MgIn2CuAl3Ge2 (Amm2)
functional: DFT (r2SCAN)
mean interatomic distance between indium and its 11 nearest neighbouring atoms: 3.044 Å

Pb4CdS5 (lead cadmium sulfide) (Immm), (1 0 0) face, t_film = 8.2 Å
functional: DFT (r2SCAN)
E_surf: 0.34 J/m^2

Hf2TaC2N (P3m1)
functional: DFT (PBEsol)
enthalpy of formation: -1.16 eV atom⁻¹

UVC2 (uranium vanadium carbide) (Pnma), (1 0 0) face, t_film = 8.3 Å
functional: DFT (r2SCAN)
remark: doubtful: the cell isn't fully relaxed
E_surf: 3.06 J/m^2

Cu-Zn compound Cu7Zn2 (P-62m), neutral Cu vacancy (12-fold site), 27-atom host supercell
functional: DFT (PBEsol)
DOS within ~0.4 eV of EF: 0.291 states/eV per atom

La-Y-In-Ga compound LaYInGa, thin film exposing the (110) face, approximately 8 Å thick
functional: hybrid DFT (HSE06)
theoretical band gap: 0.00 eV

Ti-Nb compound Ti3Nb2 (I4/mmm)
functional: SG4
DOS within ~0.4 eV of EF: 1.621 states/eV per atom

Cs3CdH5 (cesium cadmium hydride) (I4/mcm)
functional: hybrid DFT (HSE06)
theoretical largest spacing between adjacent energy levels near the Fermi level: 3.644 eV
theoretical energy gap between occupied and unoccupied states: 3.644 eV